DFT results

DFT-LDA predicts that a (001)-oriented NiPdGeSi surface (space group P21) (16.7 Å slab) has a density of states within about 0.2 eV of the Fermi energy of 0.412 states/eV per atom.
DFT-LDA predicts that a (010)-oriented WTaGe2Si2 surface (space group Amm2) (4.6 Å slab) has a density of states within about 0.2 eV of the Fermi energy of 0.852 states/eV per atom.
DFT (PBE) predicts that a (001)-oriented W2Ta surface (space group Fmmm) (20.3 Å slab) has a density of states within about 0.2 eV of the Fermi energy of 0.539 states/eV per atom.
revPBE gives the (100) surface of AgAuSn (space group I4mm) (5.5 Å film) (remark: doubtful) a density of states within about 0.2 eV of the Fermi energy of 0.359 states/eV per atom.
DFT (PBEsol) gives a (010)-oriented TiHfSi2 surface (space group Pmc21) (10.2 Å slab) a density of states within about 0.2 eV of the Fermi energy of 0.686 states/eV per atom.
DFT (r2SCAN) gives FePTe3 (space group C2/m) (remark: doubtful) a density of states within about 0.2 eV of the Fermi energy of 0.410 states/eV per atom.
DFT (PBE) gives a (001)-oriented epsilon-InAu3 surface (10.2 Å slab) a density of states within about 0.2 eV of the Fermi energy of 0.354 states/eV per atom.
DFT-LDA predicts that a (100)-oriented Al3InAs4 surface (space group I4/mmm) (8.1 Å slab) has a density of states within about 0.2 eV of the Fermi energy of 0.557 states/eV per atom.
DFT-LDA predicts that the (110) surface of VNbN2 (space group Cmc21) (7.9 Å film) has a density of states within about 0.2 eV of the Fermi energy of 0.672 states/eV per atom.
PBE+D3(BJ) gives InPN2 (space group P3m1) a density of states within about 0.2 eV of the Fermi energy of 0.215 states/eV per atom and a ⟨v_F⟩ of 4.841 10⁵ m/s.
rev-vdW-DF2 gives a 2D slab of SnTiS2Se2 (space group Cm) (2-layer-thick film) a density of states within about 0.2 eV of the Fermi energy of 0.218 states/eV per atom.
DFT (PBE) predicts that a (001)-oriented tetragonal WSi2 surface (7.8 Å slab) has a density of states within about 0.2 eV of the Fermi energy of 0.599 states/eV per atom.
DFT (PBEsol) gives a (0001)-cut slab of Co2Fe (approximately 12 Å thick, {111} in cubic notation, with palladium replacing the outermost cobalt) a density of states within about 0.2 eV of the Fermi energy of 0.836 states/eV per atom, a degree of spin polarisation around E_F of -53.45 % and a largest local magnetic moment (spin contribution) of 2.731 μ_B.
DFT (PBEsol) gives a (100)-oriented rutile VO2 surface (space group P42/mnm) (4.5 Å slab) a density of states within about 0.2 eV of the Fermi energy of 0.388 states/eV per atom, a degree of spin polarisation around E_F of 96.98 % and a largest local magnetic moment (spin contribution) of 1.020 μ_B.
DFT (PBEsol) gives the (110) surface of Mo6C5 (space group C2/m) (4.4 Å film) a density of states within about 0.2 eV of the Fermi energy of 0.791 states/eV per atom.
DFT (PBEsol) predicts that a (010)-oriented Mo2Nb surface (space group Fmmm) (9.0 Å slab) has a density of states within about 0.2 eV of the Fermi energy of 0.792 states/eV per atom.
DFT (PBEsol) predicts that a (10-10)-oriented Ta2HfC3 surface (space group P-3m1) (5.5 Å slab) has a density of states within about 0.2 eV of the Fermi energy of 0.557 states/eV per atom.
DFT (PBEsol) gives a (100)-oriented Al4CuRh surface (space group I422) (6.0 Å slab) (remark: doubtful) a density of states within about 0.2 eV of the Fermi energy of 0.441 states/eV per atom.
r2SCAN+D3(BJ) predicts that a sheet of TiSnSe2Te2 (space group Pm) (1 layer) has a density of states within about 0.2 eV of the Fermi energy of 0.189 states/eV per atom.
DFT-LDA gives Heusler SnFe2Ti a density of states within about 0.2 eV of the Fermi energy of 0.274 states/eV per atom and a ⟨v_F⟩ of 1.631 10⁵ m/s.
DFT (PBE) predicts that a (100)-oriented VTiSi2 surface (space group Immm) (5.1 Å slab) has a density of states within about 0.2 eV of the Fermi energy of 0.759 states/eV per atom.
DFT-LDA predicts that a (001)-oriented orthorhombic PtSi surface (space group Pnma) (14.8 Å slab) has a density of states within about 0.2 eV of the Fermi energy of 0.358 states/eV per atom.
r2SCAN+rVV10 predicts that the (311) surface of Rh (space group Fm-3m) (9.1 Å film) has a density of states within about 0.2 eV of the Fermi energy of 1.419 states/eV per atom.
DFT (PBEsol) predicts that a (11-20)-oriented PbSiGe2 surface (space group R3m) (6.3 Å slab) has a density of states within about 0.2 eV of the Fermi energy of 0.438 states/eV per atom.
DFT (PBEsol) predicts that a (0001)-oriented SnFe3 surface (space group P63/mmc) (8.5 Å slab) has a density of states within about 0.2 eV of the Fermi energy of 0.747 states/eV per atom, a degree of spin polarisation around E_F of -29.56 % and a largest local magnetic moment (spin contribution) of 2.368 μ_B.
rev-vdW-DF2 predicts that a sheet of CoMoS2Se2 (space group Cm) (1 layer) has a density of states within about 0.2 eV of the Fermi energy of 0.593 states/eV per atom, a degree of spin polarisation around E_F of 44.74 % and a largest local magnetic moment (spin contribution) of 0.683 μ_B.
DFT (r2SCAN) predicts that the (100) surface of LaRu2As2 (space group I4/mmm) (8.4 Å film) has a density of states within about 0.2 eV of the Fermi energy of 0.651 states/eV per atom.
DFT (r2SCAN) predicts that PtCu3 (space group P2/m) has a density of states within about 0.2 eV of the Fermi energy of 0.324 states/eV per atom.
DFT (PBEsol) gives the (001) surface of β-FeB (space group Pnma) (9.9 Å film) a density of states within about 0.2 eV of the Fermi energy of 0.682 states/eV per atom, a degree of spin polarisation around E_F of -52.37 % and a largest local magnetic moment (spin contribution) of 2.012 μ_B.
rev-vdW-DF2 gives Sn2AuLi (space group P-3m1) a density of states within about 0.2 eV of the Fermi energy of 0.350 states/eV per atom and a ⟨v_F⟩ of 10.01 10⁵ m/s.
DFT (PBE) gives a (010)-oriented GaCuCoAs surface (space group Pmn21) (11.5 Å slab) a density of states within about 0.2 eV of the Fermi energy of 0.617 states/eV per atom.
revPBE gives the (110) surface of TiCo2Al2 (space group I4mm) (7.9 Å film) a density of states within about 0.2 eV of the Fermi energy of 0.852 states/eV per atom.